DFT results

La8Hf15CoIr16 (P-4m2); r2SCAN; mass per unit volume 12.97 g/cc; E_hull (compound itself excluded from the hull) 39 meV per atom; cohesive energy E_c 6.99 eV atom⁻¹; N(E_F) 0.87 per eV per atom
orthorhombic Ba1 P1 Rb1 S4 (Pnma); HSE06; ΔE_f -1.3 eV atom⁻¹
orthorhombic Au2 Ba1 S4 Sn1 (C222₁); r2SCAN+rVV10; volume 25 Å³/atom
trigonal Ga1 Ge1 O3 (P3̄1m), substitutional nitrogen impurity at the oxygen site; the study of a defect (r2SCAN, along one configuration coordinate); total Huang-Rhys (HR) factor of the defect centre 18.1; room-temperature linewidth of the acceptor emission band 0.597 eV
Tb3CuGeSe7 (P63); HSE06 (remark: 4f levels left out); calculated minimum vertical gap between the valence and conduction bands 2.11 eV
trigonal Br6 Li2 Zr1 (P3̄1m); r2SCAN+rVV10; ΔE_f -1.7 eV atom⁻¹
hexagonal Al1 Ca1 La3 S7 (P6₃); r2SCAN (remark: no self-trapped carrier was found); stabilisation energy of the self-trapped hole relative to the delocalised hole 0.00 eV
trigonal S (elemental sulfur) (P3₂21); a fit to the RPA's screening (on r2SCAN's bands); screening wave vector 1.24 Å⁻¹